Simulation summary

## Al2PtIr (space group Cmme)
PET-OMAD-S (machine-learned potential) results
lowest ω_opt(Γ) (< 0 if imaginary): 38.38 cm^-1

## ScCuSe2 (space group Pmm2), under 0.5 GPa
vdW-DF2 results
lowest ω_opt(Γ) (< 0 if imaginary): 100.9 cm^-1